Compound  Case  Method  Remark  ⁷¹Ga quadrupolar coupling constant C_Q [MHz]
InGaZnO4 (amorphous, low density, 4.75 g/cm³)  Ga atom (bonded to 4 O; 2.83 Å from the defect) at an O vacancy (charge +2; the missing O was bonded to 1 In and 2 Ga; nearest metals In at 2.5 Å, Ga at 2.6 Å, Ga at 2.8 Å, Zn at 3.3 Å and Zn at 3.3 Å)  LAK on r²SCAN geometries  such values missed their lab check; a learned potential made the glass  -24.4